DFT results

[rev-vdW-DF2] Ba8Bi3C6H6Te3I4F15 in P3: crystal density = 5.24 g cm⁻³, energy relative to competing phases = 31 meV atom⁻¹, total DOS at the Fermi energy = 0.02 per eV per atom
[r²SCAN] ScPd5As in P4/mmm: crystal density = 9.66 g cm⁻³, energy relative to competing phases = -25 meV atom⁻¹, atomisation energy per atom = 4.64 eV/atom, total DOS at the Fermi energy = 0.23 per eV per atom
[r2SCAN+rVV10] orthorhombic InS (indium monosulfide) in Pbca: crystal density = 5.04 g cm⁻³, energy relative to competing phases = 10 meV atom⁻¹, atomisation energy per atom = 3.54 eV/atom; vs experiment: InS (orthorhombic, Pnnm): density 5.2 g/cm³ (298 K)
[r2SCAN+rVV10] rhombohedral Al6C3N2 in R-3m: crystal density = 3.06 g cm⁻³, energy relative to competing phases = 102 meV atom⁻¹, atomisation energy per atom = 5.68 eV/atom, total DOS at the Fermi energy = 0.06 per eV per atom; vs experiment: density 3.076 g/cm³ (X-ray density, X-ray diffraction)
[r²SCAN] cubic AlZn12K in Fm-3c: crystal density = 6.24 g cm⁻³, energy relative to competing phases = 14 meV atom⁻¹, atomisation energy per atom = 1.66 eV/atom, total DOS at the Fermi energy = 0.25 per eV per atom
[r²SCAN] orthorhombic In3SbTe2 (IST) in Immm: crystal density = 6.79 g cm⁻³, energy relative to competing phases = 86 meV atom⁻¹, atomisation energy per atom = 2.69 eV/atom, total DOS at the Fermi energy = 0.28 per eV per atom
[r²SCAN] orthorhombic Ga5Au3Ba2 in Ibam: crystal density = 8.91 g cm⁻³, energy relative to competing phases = 7 meV atom⁻¹, atomisation energy per atom = 3.46 eV/atom, total DOS at the Fermi energy = 0.45 per eV per atom
[r²SCAN] monoclinic AlBeSiO3N in Pm: crystal density = 3.00 g cm⁻³, atomisation energy per atom = 6.25 eV/atom
[r²SCAN] cubic Sc3Ba8Sb5O24 in Pm-3m: crystal density = 6.49 g cm⁻³, energy relative to competing phases = 23 meV atom⁻¹, atomisation energy per atom = 5.49 eV/atom
[r²SCAN] YSc2N3 in P-3m1: crystal density = 4.91 g cm⁻³, energy relative to competing phases = 54 meV atom⁻¹, atomisation energy per atom = 6.48 eV/atom
[r²SCAN] rhombohedral Th4YN5 in R-3m: crystal density = 10.75 g cm⁻³, energy relative to competing phases = 18 meV atom⁻¹, atomisation energy per atom = 6.94 eV/atom, total DOS at the Fermi energy = 0.40 per eV per atom
[r2SCAN+U] triclinic Ti5Mn6Ge7O30 in P-1: crystal density = 4.50 g cm⁻³, energy relative to competing phases = 29 meV atom⁻¹
[r²SCAN] tetragonal Al3Be2BS8 in P-4: crystal density = 2.40 g cm⁻³, energy relative to competing phases = 26 meV atom⁻¹, atomisation energy per atom = 4.52 eV/atom
[r²SCAN] orthorhombic CdCu2SiSe4 in Pmn2_1: crystal density = 5.40 g cm⁻³, energy relative to competing phases = -2 meV atom⁻¹, atomisation energy per atom = 3.43 eV/atom
[GGA-PBEsol] hexagonal Ir2B in P6_3/mmc: crystal density = 18.73 g cm⁻³, energy relative to competing phases = 23 meV atom⁻¹, total DOS at the Fermi energy = 0.56 per eV per atom
[r²SCAN] CaAg2Si2 in I4/mmm: crystal density = 5.43 g cm⁻³, energy relative to competing phases = 10 meV atom⁻¹, atomisation energy per atom = 3.73 eV/atom, total DOS at the Fermi energy = 0.26 per eV per atom
[r2SCAN+rVV10] cubic WHfSrKO6 in F-43m: crystal density = 7.50 g cm⁻³, energy relative to competing phases = 40 meV atom⁻¹, atomisation energy per atom = 6.52 eV/atom, total DOS at the Fermi energy = 0.21 per eV per atom
[r²SCAN] rhombohedral Ga12HgCs4Sb6P4 in R3: crystal density = 5.61 g cm⁻³, energy relative to competing phases = 65 meV atom⁻¹, atomisation energy per atom = 2.80 eV/atom
[r2SCAN+rVV10] trigonal Ir6Mo2ScLi3 in P-3m1: crystal density = 14.05 g cm⁻³, atomisation energy per atom = 5.90 eV/atom, total DOS at the Fermi energy = 0.091 per eV per atom
[r2SCAN+U] LaCuO3 in P21/c: crystal density = 5.96 g cm⁻³, energy relative to competing phases = 38 meV atom⁻¹
[r²SCAN] hexagonal Re2WC in P6_3/mmc: crystal density = 18.44 g cm⁻³, energy relative to competing phases = 315 meV atom⁻¹, atomisation energy per atom = 7.44 eV/atom, total DOS at the Fermi energy = 0.48 per eV per atom
[GGA-PBEsol] orthorhombic SnGa2MoTa8 in Cccm: crystal density = 14.58 g cm⁻³, energy relative to competing phases = 105 meV atom⁻¹, total DOS at the Fermi energy = 1.31 per eV per atom
[r2SCAN+D4] tetragonal In4MgAg2Te4Se4 in P-42m: crystal density = 5.44 g cm⁻³, energy relative to competing phases = 33 meV atom⁻¹
[r²SCAN] tetragonal TiAl3 (titanium trialuminide) in I4/mmm: crystal density = 3.44 g cm⁻³, energy relative to competing phases = -67 meV atom⁻¹, atomisation energy per atom = 4.31 eV/atom, total DOS at the Fermi energy = 0.31 per eV per atom; vs experiment: TiAl3 (tetragonal, I4/mmm): density 3.37 g/cm³
[r2SCAN+rVV10] rhombohedral ordered AlSb0.8P0.2 in R3m: crystal density = 3.97 g cm⁻³, energy relative to competing phases = 55 meV atom⁻¹, atomisation energy per atom = 3.63 eV/atom
[r²SCAN] tetragonal Li5SiSb4 in P4/m: crystal density = 4.54 g cm⁻³, energy relative to competing phases = 136 meV atom⁻¹, atomisation energy per atom = 2.64 eV/atom, total DOS at the Fermi energy = 0.24 per eV per atom
[r²SCAN] rhombohedral BeSiF6 in R-3: crystal density = 3.43 g cm⁻³, energy relative to competing phases = 101 meV atom⁻¹, atomisation energy per atom = 5.04 eV/atom
[r2SCAN+U] triclinic V4Hf3O16 in P-1: crystal density = 6.50 g cm⁻³, energy relative to competing phases = 52 meV atom⁻¹
[r²SCAN] orthorhombic InTc3Sc4 in Pmma: crystal density = 6.63 g cm⁻³, energy relative to competing phases = 136 meV atom⁻¹, atomisation energy per atom = 4.89 eV/atom, total DOS at the Fermi energy = 0.99 per eV per atom
[r²SCAN] rhombohedral Al6GaSb7 in R3m: crystal density = 4.38 g cm⁻³, energy relative to competing phases = 0 meV atom⁻¹, atomisation energy per atom = 3.28 eV/atom
[r²SCAN] cubic Mg3Bi2 (magnesium bismuthide) in Ia-3: crystal density = 5.19 g cm⁻³, energy relative to competing phases = -92 meV atom⁻¹, atomisation energy per atom = 2.26 eV/atom; vs experiment: Mg3Bi2 (P-3m1): density 5.945 g/cm³ (298 K)
[r²SCAN] CsAsOF2 in P212121: crystal density = 4.17 g cm⁻³, energy relative to competing phases = 12 meV atom⁻¹, atomisation energy per atom = 3.86 eV/atom